First-principles data

Task: estimate the r2SCAN+rVV10 result for a Li atom occupying a Ni lattice site in Al3NiPtCo (P4/mmm) (1 in 8).
Answer: ΔE_sub 1.0 eV

Task: estimate the r2SCAN+SOC result for a Zr atom occupying a Hf lattice site (site 1 of 2) in Hf4C2AsTe (P-6m2) (1 in 16) (remark: doubtful: it includes the strain energy of another functional's geometry).
Answer: ΔE_sub -0.2 eV

Q: What does r2SCAN+rVV10 give for a W atom occupying an In lattice site in zinc-blende InN (1 in 27)?
A: The ΔE_sub is 0.7 eV.

Q: What does PBEsol give for a Zr atom occupying a Hf lattice site (9-fold site) in PtMoHf2Si2 (Pmn21) (1 in 8)?
A: The ΔE_sub is -0.2 eV.

Task: estimate the HSE06 result for an In atom occupying a Ga lattice site (site 2 of 3) in Ga4Zn3Ca2Si (C222) (1 in 12).
Answer: ΔE_sub 0.2 eV

Task: estimate the PBEsol result for Ni substituting for Ru in RuCuAl3 (I4mm) (1 in 5).
Answer: ΔE_sub 0.8 eV

Task: estimate the PET-MAD-S 1.6 (machine-learned potential) result for a Zn atom occupying an Al lattice site in Al2GaCuRh2Hf3 (Cm) (1 in 6).
Answer: ΔE_sub 0.5 eV

Task: estimate the PET-OMAD-S (machine-learned potential) result for a Ge atom occupying a Ga lattice site (site 3 of 5) in Al3Ga5N7P (P3m1) (1 in 15).
Answer: ΔE_sub 1.5 eV

Q: What does SevenNet-l3i5 (machine-learned potential) give for a P atom occupying a S lattice site (site 1 of 2) in Ga2Ag2S3Te (C2) (1 in 12)?
A: The ΔE_sub is 1.0 eV.

Q: What does rMS-RPBEl give for an As atom occupying a S lattice site (site 5 of 6) in VWS3Te (P3m1) (1 in 18) (remark: doubtful: it includes the strain energy of another functional's geometry)?
A: The ΔE_sub is 1.2 eV.

Task: estimate the LDA result for Rh substituting for Al in CuAlTe2 (I-42d) (1 in 8) (remark: doubtful: it includes the strain energy of another functional's geometry).
Answer: ΔE_sub 1.4 eV

Task: estimate the r2SCAN result for an Ag atom occupying a Cu lattice site in CuCo2Nb (Fm-3m) (1 in 8).
Answer: ΔE_sub 1.1 eV

Q: What does PBEsol give for a Cd atom occupying a Pd lattice site in SnPdAg2 (P-6m2) (1 in 9)?
A: The ΔE_sub is -0.8 eV.

Task: estimate the LDA result for a P atom occupying a Ge lattice site (site 4 of 8) in Sn3Ge8Si (P3m1) (1 in 24) (remark: doubtful: it includes the strain energy of another functional's geometry).
Answer: ΔE_sub 0.0 eV

Q: What does PBEsol give for a Sb atom occupying a Ge lattice site in Ti2HfGeO8 (Pmm2) (1 in 4)?
A: The ΔE_sub is 1.5 eV.

Task: estimate the r2SCAN result for a Ni atom occupying an Ir lattice site (next to 10 Ir and 2 Ti) in Ir7Ti (Fm-3m) (1 in 28).
Answer: ΔE_sub 0.3 eV

Task: estimate the HSE06 result for a Hf atom occupying a Zr lattice site in SnTiZr2 (P4/mmm) (1 in 16) (remark: doubtful: it includes the strain energy of another functional's geometry).
Answer: ΔE_sub 0.2 eV

Task: estimate the r2SCAN result for Zn substituting for Ag in CsRb2Ag3Bi2 (R-3m) (1 in 12) (remark: doubtful).
Answer: ΔE_sub 0.8 eV

Q: What does HSE06 give for a Sn atom occupying an Al lattice site (site 4 of 4) in Al4InSc3N8 (Cm) (1 in 8) (remark: doubtful: it includes the strain energy of another functional's geometry)?
A: The ΔE_sub is 4.6 eV.

Task: estimate the r2SCAN+rVV10 result for a vanadium atom occupying a Nb lattice site in Heusler AlRu2Nb (1 in 8).
Answer: ΔE_sub 0.2 eV

Task: estimate the PET-MAD-S 1.6 (machine-learned potential) result for an Al atom occupying a Ga lattice site in GaRu4Ti5 (P4/mmm) (1 in 4).
Answer: ΔE_sub -0.1 eV

Q: What does r2SCAN+SOC give for Mg substituting for Ti in Ti2PdAl8 (P4/mmm) (1 in 8) (remark: doubtful)?
A: The ΔE_sub is 1.6 eV.

Task: estimate the r2SCAN result for a S atom occupying an O lattice site (site 2 of 3) in Mg3CaC4O12 (R32) (1 in 24).
Answer: ΔE_sub 4.4 eV

Task: estimate the SevenNet-0 (machine-learned potential) result for a Zr atom occupying a Ta lattice site (site 1 of 2) in Ta2MnS4Se2 (P3m1) (1 in 8) (remark: not the ground state; doubtful: it includes the strain energy of another functional's geometry).
Answer: ΔE_sub -0.7 eV